Simulation summary

When Mo3Te in Fm-3m is calculated with PET-OMat-S (machine-learned potential), the shear modulus (VRH average) is 25.19 GPa, the E_VRH is 72.13 GPa, the stiffness matrix element C11 is 209.3 GPa, the stiffness matrix element C12 is 159.2 GPa, the stiffness matrix element C44 is 25.30 GPa and the Poisson's ratio from the Hill-averaged bulk and shear moduli is 0.432.